Calculated properties

rearranged form of bare β-Si3N4(0001), after replacing 2 N by 3 O at 0.7 places per nm², in-plane supercell area: 1.50 nm2; r²SCAN+rVV10 (remark: from a provisional projection); mean O-Si ICOHP (added O bonded to 2 Si) -8.40 eV; mean O-Si bond order ICOBI (added O bonded to 2 Si) 0.75